Simulation summary

* carbon (No. 166): r2SCAN with spin–orbit coupling (remark: The undoped crystal's own electrons and holes change the coefficient by 10 μV/K or more up to 10²⁰ per cm³ at 300 K, up to 10²⁰ at 600 K and up to 10²⁰ at 900 K, and the second set's often at heavier doping and lower temperature too. Those values, of which some even have their sign reversed, hang on the overlap, and on giving electrons and holes the same relaxation time. r2SCAN can close a real gap. HSE06 gives these bands no gap) intrinsic S at 300 K -4 μV K⁻¹, intrinsic S at 600 K -4 μV K⁻¹, intrinsic S at 900 K -3 μV K⁻¹